First-principles data

Formula	Symmetry	Method	Result
Gd<sub>3</sub>Si<sub>6</sub>N<sub>11</sub>	P4bm	r2SCAN	electrons per atom (filled shells, Gd 5d) 1.3; band centre from the valence band top (filled shells, Gd 5d) -2.76 eV; electrons per atom (filled shells, Gd 4f) 7.1; band centre from the valence band top (filled shells, Gd 4f) -3.93 eV; electrons per atom (filled shells, Si 3p) 1.1; band centre from the valence band top (filled shells, Si 3p) -5.00 eV
ordered SnBr<sub>0.5</sub>Cl<sub>1.5</sub>	C2/m	r2SCAN+rVV10	electrons per atom (filled shells, Sn 5s) 1.9; band centre from the valence band top (filled shells, Sn 5s) -4.44 eV; electrons per atom (filled shells, Sn 5p) 1.4; electrons per atom (filled shells, Br 4p) 5.3; band centre from the valence band top (filled shells, Br 4p) -1.87 eV; electrons per atom (filled shells, Cl 3p) 5.4
CdMnBr<sub>4</sub>	R-3m	r2SCAN+U+rVV10	electrons per atom (filled shells, Cd 4d) 10; band centre from the valence band top (filled shells, Cd 4d) -7.51 eV; electrons per atom (filled shells, Mn 3d) 5.2; band centre from the valence band top (filled shells, Mn 3d) -3.25 eV; electrons per atom (filled shells, Br 4p) 5.6; band centre from the valence band top (filled shells, Br 4p) -2.05 eV
La<sub>3</sub>SiTe<sub>2</sub>	Immm	r2SCAN+rVV10	electrons per atom (filled shells, La 5d) 2.1; band centre from the Fermi level (filled shells, La 5d) -2.66 eV; electrons per atom (filled shells, La 4f) 0.2; band centre from the Fermi level (filled shells, La 4f) -2.01 eV; electrons per atom (filled shells, Si 3p) 3.1; band centre from the Fermi level (filled shells, Si 3p) -1.40 eV
K<sub>2</sub>MnCl<sub>2</sub>F<sub>2</sub>	I4/mmm	r2SCAN+U	electrons per atom (filled shells, F 2p) 5.8; band centre from the valence band top (filled shells, F 2p) -3.77 eV
C<sub>7</sub>H<sub>5</sub>Cl<sub>3</sub>O	P2<sub>1</sub>/c	r2SCAN+rVV10	electrons per atom (filled shells, Cl 3p) 5.1; band centre from the valence band top (filled shells, Cl 3p) -2.95 eV
Y(SeO<sub>3</sub>)<sub>2</sub>	P2<sub>1</sub>/c	r2SCAN	electrons per atom (filled shells, Y 4d) 1.1; band centre from the valence band top (filled shells, Y 4d) -3.39 eV; electrons per atom (filled shells, Se 4p) 2.0; band centre from the valence band top (filled shells, Se 4p) -4.84 eV; electrons per atom (filled shells, O 2p) 4.8; band centre from the valence band top (filled shells, O 2p) -2.62 eV
Sr<sub>2</sub>MgAu	Amm2	r2SCAN	electrons per atom (filled shells, Au 5d) 9.9; band centre from the Fermi level (filled shells, Au 5d) -4.66 eV
Ba<sub>3</sub>U<sub>2</sub>VO<sub>9</sub>	P-3m1	r2SCAN+U	electrons per atom (filled shells, Ba 5p) 5.9; band centre from the valence band top (filled shells, Ba 5p) -13.91 eV; electrons per atom (filled shells, U 6d) 1.7; band centre from the valence band top (filled shells, U 6d) -5.66 eV; electrons per atom (filled shells, U 5f) 2.6; band centre from the valence band top (filled shells, U 5f) -3.22 eV
Rb<sub>2</sub>BiCu<sub>3</sub>F<sub>12</sub>	C2/m	r2SCAN+U	electrons per atom (filled shells, Rb 4p) 6.0; band centre from the valence band top (filled shells, Rb 4p) -7.53 eV; electrons per atom (filled shells, Bi 6s) 1.9; band centre from the valence band top (filled shells, Bi 6s) -7.08 eV; electrons per atom (filled shells, Bi 6p) 0.9; band centre from the valence band top (filled shells, Bi 6p) -3.87 eV
BaMnC	P4/nmm	r2SCAN+rVV10	electrons per atom (filled shells, Ba 5p) 6.0; band centre from the Fermi level (filled shells, Ba 5p) -14.32 eV; electrons per atom (filled shells, Mn 3d) 5.7; band centre from the Fermi level (filled shells, Mn 3d) -2.97 eV; electrons per atom (filled shells, C 2p) 3.6; band centre from the Fermi level (filled shells, C 2p) -3.99 eV
MgAu<sub>5</sub>	P-62m	r2SCAN	electrons per atom (filled shells, Au 5d) 9.8; band centre from the Fermi level (filled shells, Au 5d) -4.51 eV
Ba<sub>6</sub>AuGa<sub>2</sub>N	P2<sub>1</sub>/c	r2SCAN	electrons per atom (filled shells, Ba 5p) 6.0; band centre from the Fermi level (filled shells, Ba 5p) -14.08 eV; electrons per atom (filled shells, Au 5d) 9.9; band centre from the Fermi level (filled shells, Au 5d) -4.88 eV; electrons per atom (filled shells, Ga 4s) 1.7; band centre from the Fermi level (filled shells, Ga 4s) -5.38 eV
K<sub>3</sub>InF<sub>6</sub>	Pn-3	r2SCAN	electrons per atom (filled shells, K 3p) 6.0; band centre from the valence band top (filled shells, K 3p) -9.37 eV; electrons per atom (filled shells, In 5s) 0.4; band centre from the valence band top (filled shells, In 5s) -3.30 eV; electrons per atom (filled shells, In 5p) 0.5; band centre from the valence band top (filled shells, In 5p) -1.78 eV
La<sub>9</sub>Co<sub>2</sub>In<sub>3</sub>	P-3m1	r2SCAN	electrons per atom (filled shells, La 5d) 2.2; band centre from the Fermi level (filled shells, La 5d) -1.51 eV; electrons per atom (filled shells, La 4f) 0.2; band centre from the Fermi level (filled shells, La 4f) -1.32 eV; electrons per atom (filled shells, Co 3d) 7.9; band centre from the Fermi level (filled shells, Co 3d) -2.41 eV
C12H20AuF6N4Sb	P-1	r2SCAN+rVV10	electrons per atom (filled shells, N 2p) 3.2; band centre from the valence band top (filled shells, N 2p) -5.39 eV; electrons per atom (filled shells, H 1s) 0.7; band centre from the valence band top (filled shells, H 1s) -5.19 eV; electrons per atom (filled shells, Au 5d) 9.5; band centre from the valence band top (filled shells, Au 5d) -1.85 eV